Computed values

HISS predicts that Hf_Zn with added H near the a-Al2O3/a-InGaZn4O7 interface (in the amorphous InGaZn4O7, 2.3 Å away from interface 1) (remark: one site in one model; shallow levels aren't counted) has a preferred charge state for a Fermi level at the valence band top of amorphous InGaZn4O7 of 3 e and an equilibrium charge state at EF = EC in a-InGaZn4O7 of 1 e.